Crystal, Space group, Case, Theory, Remark, Result
atomic N adsorbed on Al/Ni-terminated NiAl(110) precovered with 10.7 O per nm², -, 0.94 nm² cell, rev-vdW-DF2, this method missed its lab check on clean surfaces; the surface itself rearranges, formation energy (against NH3(g) and H2(g)) 0.30 eV; change in adsorption energy from the clean surface (positive if weaker) -0.13 eV
Rh, "Fm-3m, #225", substitutional La, PBEsol + defect scattering theory, -, residual resistivity in the dilute limit 3.69 μΩ cm per at.%
otherwise H-covered Si(001)-2×1 with rebonded SB steps, -, "reaction PH2* + H* → PH* + H2(g) (elimination from an adsorbed fragment; the group's H leaves with the other site's H) at two neighbouring rebonded atoms at a step's foot (Si-PH2 and Si-H), 4.73 nm² cell", r²SCAN+rVV10, the saddle may be that of another motion, H-H distance at the transition state (a bond that the reaction forms) 0.76 Å; P-H distance at the transition state (a bond that the reaction breaks) 2.63 Å; Si-H distance at the transition state (a bond that the reaction breaks) 2.69 Å; lower bound on the transition state's imaginary frequency 162 cm-1
wet-chemical oxidation of silicon by an aqueous HF/H₂O₂ mixture as modeled at the Si-Si bond of the Si(OH)₃-SiH₃ cluster, -, "3 extra explicit H2O, preassociated etchant at 1 mol/L, multistep oxidation", ωB97M-V/SMD//B3LYP-D4, this method missed its lab check, "electronic energy of the reactant complex relative to the separated reactants -44.7 kJ/mol; electronic energy of the first transition state relative to the separated reactants (Si-O forms and H transfer) 7.4 kJ/mol; electronic energy of the intermediate relative to the separated reactants (adduct) 5.8 kJ/mol; electronic energy of the second transition state relative to the separated reactants (Si-O forms, Si-Si breaks, O-O breaks and 2 H transfers) 41.6 kJ/mol; electronic energy of the product complex relative to the separated reactants -599.8 kJ/mol"